Simulation summary

ordered CdS0.25Se0.5Te0.25 in Pmm2, no. 25; PBEsol; bulk modulus: 51 GPa
ordered Ba0.5Sr0.5Mg2Ag3 in P6/mmm, no. 191; PBEsol; bulk modulus: 51 GPa
TiTaN2 in P321, no. 150; PET-OMAD-S (machine-learned potential); bulk modulus: 269 GPa
InTl3La6 in Pmm2, no. 25; PBEsol; bulk modulus: 45 GPa